First-principles data

1. Ca2AgCu4As3 (P-4m2), neutral As vacancy (VAs) (4-fold site), 30-atom cell, from the pure elements: optPBE-vdW (remark: doubtful: it includes the strain energy of another functional's geometry) defect formation energy 1.82 eV
2. SrRuCoAs2 (I-4m2), neutral Sr vacancy (VSr), 25-atom cell, from the pure elements: hybrid DFT (HSE06) (remark: doubtful: it includes the strain energy of another functional's geometry) defect formation energy 2.55 eV
3. Be2Zn3Se5 (R3m), neutral Se vacancy (VSe) (site 3 of 5), 40-atom cell, from the pure elements: DFT-PBEsol defect formation energy 3.44 eV
4. Mo2RuAl5 (P4/mmm), neutral Al vacancy (VAl) (next to 8 Al and 4 Mo), 32-atom cell, from the pure elements: TPSS (remark: doubtful: it includes the strain energy of another functional's geometry) defect formation energy 1.66 eV
5. SrPdTe (P63/mmc), neutral Pd-on-Te antisite defect (PdTe), 24-atom cell, from the pure elements: PET-OMat-S (machine-learned potential) defect formation energy 2.47 eV
6. La3IrAu (Cmcm), neutral Ir-on-La antisite defect (IrLa) (4-fold site), 30-atom cell, from the pure elements: SevenNet-l3i5 (machine-learned potential) defect formation energy 2.18 eV
7. Ba2Pt4NiGe3 (P-4m2), neutral Ge vacancy (VGe) (4-fold site), 30-atom cell, from the pure elements: DFT (r2SCAN) defect formation energy 1.51 eV
8. MnFe4Co3 (R-3m), neutral Fe-on-Mn antisite defect (FeMn), 32-atom cell, from the pure elements: DFT-PBEsol defect formation energy -0.23 eV
9. Sc3Cu2Al (P4/mmm), neutral Al-on-Sc antisite (8-fold site), 24-atom cell, from the pure elements: DFT-PBEsol defect formation energy 0.06 eV
10. Sc4GeCBi (P21/m), neutral Ge self-interstitial (Ge_{i}), 28-atom cell, from the pure elements: r2SCAN+D3(BJ) defect formation energy 0.66 eV
11. Ti3CrC4 (R-3m), neutral C vacancy (VC) (next to 6 Ti), 32-atom cell, from the pure elements: PET-OMat-S (machine-learned potential) defect formation energy 0.65 eV
12. RbInBiH (R3m), neutral H vacancy (VH), 32-atom cell, from the pure elements: SevenNet-0 (machine-learned potential) defect formation energy 0.21 eV
13. Ba3Ga2Si2 (Immm), neutral Si vacancy (VSi), 35-atom cell, from the pure elements: DFT (r2SCAN) defect formation energy 1.98 eV
14. Zr3Ni4Si4 (Immm), neutral Zr vacancy (12-fold site), 33-atom cell, from the pure elements: r2SCAN+rVV10+SOC (remark: doubtful: it includes the strain energy of another functional's geometry) defect formation energy 4.60 eV
15. Pt2BiSb (P-6m2), neutral Bi vacancy, 32-atom cell, from the pure elements: DFT-PBEsol defect formation energy 2.17 eV
16. Co6AlGe (P4/mmm), neutral Ge-on-Al antisite defect (GeAl), 32-atom cell, from the pure elements: DFT (r2SCAN) (remark: doubtful: it includes the strain energy of another functional's geometry) defect formation energy 0.77 eV